DFT results

We ran r2SCAN on Ga<sub>2</sub>Sr<sub>3</sub>O<sub>5</sub>Cl<sub>2</sub> (#19) and found that its electrons per atom (filled shells, Cl 3p) is 5.7 and its band centre from the valence band top (filled shells, Cl 3p) is -1.82 eV.
We ran r2SCAN+rVV10 on Tl3TmSe3 (P21/m) and found that its volume is 30.6 Å³/atom.
When AcLiNI (#160) is calculated with r2SCAN+rVV10 shifted to the HSE06 gap, the refractive index at long wavelengths is 2.29, the electronic permittivity is 5.23, the refractive index at 589 nm is 2.42, the birefringence at long wavelengths is 0.210, the birefringence at 589 nm is 0.263 and the onset of direct absorption at 1 per μm is 3.14 eV.
We ran r2SCAN on IrFe<sub>2</sub>Nb (#123) and found that its states at the Fermi level is 0.64 per eV per atom.
We ran r2SCAN on PtMgBa<sub>3</sub>O<sub>6</sub> (#167) and found that its elastic constant (C11) is 186 GPa, its elastic constant (C12) is 82.4 GPa, its elastic constant (C13) is 56.2 GPa, its elastic constant (C33) is 221 GPa, its elastic constant (C44) is 42.1 GPa and its elastic constant (C14) is 3.5 GPa.
When Li3IBr2 (Cc) is calculated with r2SCAN+SOC, the valence spin splitting is 0.00 meV and the conduction spin splitting is 0.00 meV.
When ZnHf (#63) is calculated with r2SCAN, the permittivity at 633 nm (ε1) is -1.6 and the permittivity at 633 nm (ε2) is 12.
When Ru<sub>3</sub>Nb<sub>2</sub>Si<sub>2</sub> (#160) is calculated with r2SCAN, the volume is 15.3 Å³/atom.
When Sr2RuRhSi2 (P-4m2) is calculated with r2SCAN, the mean Bader basin volume (Sr) is 26.1 Å³, the mean Bader basin volume (Ru) is 20.6 Å³, the mean Bader basin volume (Rh) is 20.4 Å³ and the mean Bader basin volume (Si) is 27.9 Å³.
We ran r2SCAN on SnNi (#194) and found that its states at Fermi level with spin-orbit coupling is 0.48 per eV per atom.
When Mg6Ir11B6 (Pmmm) is calculated with r2SCAN, the nearest neighbours (Ir–B) is 2.13 Å, the nearest neighbours (Mg–Mg) is 2.65 Å, the nearest neighbours (Mg–Ir) is 2.66 Å and the nearest neighbours (Mg–B) is 2.67 Å.
When the 121Sb Mössbauer spectrum of Fr2KInSb2 (Ibam) is calculated with r2SCAN+rVV10, the isomer shift against InSb (Sb) is 0.38 mm/s, the quadrupole coupling (Sb) is 11.19 mm/s, the field gradient Vzz (Sb) is -25.5 ×10²¹ V/m² and the field gradient's asymmetry (Sb) is 0.16.
We ran HSE06 on Au<sub>2</sub>MnI<sub>4</sub> (#121) and found that its calculated least direct gap is 2.20 eV and its calculated band gap with spin-orbit coupling is 2.02 eV.
When In<sub>3</sub>Pd<sub>2</sub> (#164) is calculated with r2SCAN, the interband ε2 (3 eV) is 14 and the interband ε2 (5 eV) is 6.7.
When Cs2GeI2Br2 (I4/mmm) is calculated with r2SCAN+rVV10, the distance to the next valence band is 1.15 eV.
We ran r2SCAN+U on Fe<sub>3</sub>OF<sub>5</sub> (#1) and found that its electron mass (at 16° from b) is 40 m_e.